When an ordered monolayer of the carboxylic acid C12H22O2 (R-COOH → RCOO* + ½ H2, R = undec-10-enyl) on bare Co(0001) (4.76 molecules per nm², 1 per cell) is calculated with optB88-vdW on rev-vdW-DF2 geometries (remark: not checked against measurements; uncertain by about 0.2 μB), the ΔM_spin of the FM slab upon adsorption is -0.1 μB per molecule.
When an ordered monolayer of the alcohol C8H18O (R-OH → RO* + ½ H2, R = octyl) on unmodified nickel (111) (1-molecule cell, 3.85 molecules/nm²) is calculated with rev-vdW-DF2 (remark: not checked against measurements; uncertain by about 0.2 μB), the ΔM_spin of the FM slab upon adsorption is 0.1 μB per molecule.